Simulation summary

Crystal	Space group	Functional	Remark	Result
potassium sulfide K$_{2}$S	Fm$\bar{3}$m, No. 225	an optimally tuned hybrid (PBE-based)	-	theoretical difference between the minimum direct gap and the fundamental gap with the optimally tuned hybrid functional 0.20 eV; tuned amount of Fock exchange in the short range 41.8 %; position variance ⟨r²⟩ − ⟨r⟩² of the tuning Wannier function 2.27 Å²
ordered Hg$_{0.75}$Zn$_{0.25}$S	I$\bar{4}$2m, No. 121	an optimally tuned hybrid (PBE-based, with a spin-orbit correction)	-	theoretical difference between the minimum direct gap and the fundamental gap with the optimally tuned hybrid functional 0.00 eV
BaMg2Sb2	P-3m1	an optimally tuned hybrid (PBE-based, with a spin-orbit correction)	-	theoretical difference between the minimum direct gap and the fundamental gap with the optimally tuned hybrid functional 0.80 eV
rutile-type ZrO$_{2}$	-	an optimally tuned hybrid (PBE-based, with a spin-orbit correction)	-	theoretical difference between the minimum direct gap and the fundamental gap with the optimally tuned hybrid functional 0.02 eV
potassium copper vanadium selenide K$_{2}$CuVSe$_{4}$	Fddd, No. 70	an optimally tuned hybrid (PBE-based, with a spin-orbit correction)	-	theoretical difference between the minimum direct gap and the fundamental gap with the optimally tuned hybrid functional 0.18 eV
NaLu2CuSe4	P2/m	an optimally tuned hybrid (PBE-based, with a spin-orbit correction)	-	theoretical difference between the minimum direct gap and the fundamental gap with the optimally tuned hybrid functional 0.27 eV
Ba$_{3}$Cu$_{2}$ScInO$_{5}$Te$_{2}$	C2/m, No. 12	an optimally tuned hybrid (PBE-based, with a spin-orbit correction)	-	theoretical difference between the minimum direct gap and the fundamental gap with the optimally tuned hybrid functional 0.00 eV
Ge$_{2}$TeI$_{2}$	R$\bar{3}$m, No. 166	an optimally tuned hybrid (PBE-based, with a spin-orbit correction)	-	theoretical difference between the minimum direct gap and the fundamental gap with the optimally tuned hybrid functional 0.00 eV
cesium cadmium arsenide CsCdAs	P4/nmm, No. 129	an optimally tuned hybrid (PBE-based, with a spin-orbit correction)	-	theoretical difference between the minimum direct gap and the fundamental gap with the optimally tuned hybrid functional 0.09 eV
BiAsO$_{4}$	I4$_{1}$/amd, No. 141	an optimally tuned hybrid (PBE-based, with a spin-orbit correction)	-	theoretical difference between the minimum direct gap and the fundamental gap with the optimally tuned hybrid functional 0.06 eV
ordered In$_{0.5}$Al$_{0.5}$As	Pna2$_{1}$, No. 33	an optimally tuned hybrid (PBE-based, with a spin-orbit correction)	-	theoretical difference between the minimum direct gap and the fundamental gap with the optimally tuned hybrid functional 0.00 eV
Ag$_{2}$AlBSe$_{4}$	I$\bar{4}$, No. 82	an optimally tuned hybrid (PBE-based, with a spin-orbit correction)	-	theoretical difference between the minimum direct gap and the fundamental gap with the optimally tuned hybrid functional 0.00 eV
lead hafnium oxide Pb$_{2}$HfO$_{4}$	P4$_{2}$/mbc, No. 135	an optimally tuned hybrid (PBE-based, with a spin-orbit correction)	-	theoretical difference between the minimum direct gap and the fundamental gap with the optimally tuned hybrid functional 0.05 eV
DyIn3O6	I2_12_12_1	an optimally tuned hybrid (PBE-based)	4f levels left out	theoretical difference between the minimum direct gap and the fundamental gap with the optimally tuned hybrid functional 0.02 eV; tuned amount of Fock exchange in the short range 23.6 %; position variance ⟨r²⟩ − ⟨r⟩² of the tuning Wannier function 1.20 Å²
Cs$_{2}$TiTeS$_{2}$	Cmcm, No. 63	an optimally tuned hybrid (PBE-based, with a spin-orbit correction)	-	theoretical difference between the minimum direct gap and the fundamental gap with the optimally tuned hybrid functional 0.02 eV
Cs$_{6}$Rb$_{3}$Al$_{3}$H$_{4}$F$_{14}$	Immm, No. 71	an optimally tuned hybrid (PBE-based, with a spin-orbit correction)	-	theoretical difference between the minimum direct gap and the fundamental gap with the optimally tuned hybrid functional 0.01 eV